When the band of the Si-H stretch of SiH bonded to Si (one mode per cell) at the reacting site after the step SiH2Cl* → SiH* + HCl(g) (at two bonded surface atoms (Si-SiH2Cl and Si-H)) on otherwise H-covered Si(110) (1.3 nm² cell) is calculated with DFT-PBEsol (remark: the product may have lower forms), the harmonic normal-mode frequency is 1936 1/cm.